Q: What does DFT (r2SCAN) give for the Tc_{Mn} defect in RbMnO4 in #62 (1/4 substitution)?
A: The computed largest energy gap near the Fermi level is 2.422 eV and the computed energy gap between occupied and unoccupied states is 2.422 eV.